Computed values

At the EAM (force field) level, MoNi [Pm3̄m] (remark: doubtful: the cell is unstable against strain in DFT) shows a shear modulus (Hill average) of 83.98 GPa, a Young's modulus (Hill average) of 218.9 GPa, an elastic constant C11 of 268.4 GPa, an elastic constant C12 of 144.2 GPa, an elastic constant C44 of 102.8 GPa and a Poisson's ratio (Hill average) of 0.303. At the PBEsol level, cubic calcium fluoride shows a shear modulus (Hill average) of 42.32 GPa, a Young's modulus (Hill average) of 109.3 GPa, an elastic constant C11 of 167.6 GPa, an elastic constant C12 of 47.11 GPa and an elastic constant C44 of 33.31 GPa. In experiments on it, the shear modulus is 42.64 GPa (fluorite, single crystal, 293 K, Hill average from single-crystal constants, ultrasonic pulse), the Young's modulus is 114 GPa (single crystal), the C11 is 165 GPa (fluorite, single crystal, 298 K), the C12 is 46 GPa (cubic, single crystal, 298 K) and the C44 is 33.9 GPa (fluorite, single crystal, 298 K). At the LDA level, AsBiCa₂K₂ [P4mm] shows a shear modulus (Hill average) of 10.64 GPa, a Young's modulus (Hill average) of 27.48 GPa, an elastic constant C11 of 44.28 GPa, an elastic constant C12 of 3.96 GPa and an elastic constant C13 of 16.04 GPa. According to MACE-MPA-0 (machine-learned potential), Pd3Al7 [Im-3m] has a shear modulus (Hill average) of 43.32 GPa, a Young's modulus (Hill average) of 115.9 GPa, an elastic constant C11 of 200.1 GPa, an elastic constant C12 of 78.57 GPa and an elastic constant C44 of 34.46 GPa. At the SevenNet-l3i5 (machine-learned potential) level, AgAsZn [F4̄3m] shows a shear modulus (Hill average) of 6.00 GPa, a Young's modulus (Hill average) of 17.47 GPa, an elastic constant C11 of 73.19 GPa, an elastic constant C12 of 64.26 GPa, an elastic constant C44 of 7.31 GPa and a Poisson's ratio (Hill average) of 0.457. At the PET-OMat-S (machine-learned potential) level, Ni3Sn2Sb2 [C2/m] shows a shear modulus (Hill average) of 39.18 GPa, a Young's modulus (Hill average) of 103.3 GPa, a Poisson's ratio (Hill average) of 0.318, a longitudinal speed of sound in a polycrystal of 4.172 km/s, a transverse speed of sound in a polycrystal of 2.155 km/s and an elastic Debye temperature of 271.7 K. At the PET-OMat-S (machine-learned potential) level, BiBr₆Cs₂Li [P4/mmm] shows a shear modulus (Hill average) of 6.47 GPa, a Young's modulus (Hill average) of 16.89 GPa, an elastic constant C11 of 42.50 GPa, an elastic constant C12 of 9.01 GPa, an elastic constant C13 of 7.27 GPa and an elastic constant C33 of 14.72 GPa. At the Stillinger-Weber (force field) level, Hg₃S₅SeZn₃ [P3m1] shows a shear modulus (Hill average) of 27.14 GPa, a Young's modulus (Hill average) of 73.15 GPa, an elastic constant C11 of 117.6 GPa, an elastic constant C12 of 61.57 GPa, an elastic constant C13 of 59.04 GPa and an elastic constant C33 of 126.1 GPa. At the PET-OMat-S (machine-learned potential) level, C₈Si₇Ta [P3m1] shows a shear modulus (Hill average) of 128.4 GPa, a Young's modulus (Hill average) of 318.5 GPa, an elastic constant C11 of 429.6 GPa, an elastic constant C12 of 91.80 GPa, an elastic constant C13 of 81.88 GPa and an elastic constant C33 of 470.4 GPa. According to PBE, LaAs (lanthanum arsenide) [Fm3̄m] (in the unit cell of LaSb) has a shear modulus (Hill average) of 26.38 GPa, a Young's modulus (Hill average) of 61.23 GPa, an elastic constant C11 of 60.31 GPa, an elastic constant C12 of 14.93 GPa and an elastic constant C44 of 29.18 GPa. At the SevenNet-0 (machine-learned potential) level, rock-salt germanium monoselenide [Fm3̄m] shows a shear modulus (Hill average) of 39.26 GPa, a Young's modulus (Hill average) of 97.50 GPa, an elastic constant C11 of 180.9 GPa, an elastic constant C12 of 3.89 GPa, an elastic constant C44 of 21.16 GPa and a Poisson's ratio (Hill average) of 0.242. At the GFN1-xTB (tight binding) level, SSeW [P3̄m1] shows a shear modulus (Hill average) of 38.44 GPa, a Young's modulus (Hill average) of 94.75 GPa, an elastic constant C11 of 194.0 GPa, an elastic constant C12 of 29.75 GPa and an elastic constant C13 of 13.56 GPa.